First-principles data

Calculations on a (110)-oriented slab of AuCu (≈10 Å thick, Au → Ti substitution at the outermost Au sites) with DFT-PBE (remark: doubtful) yield a height difference Δz between the highest and lowest atoms of 8.068 Å.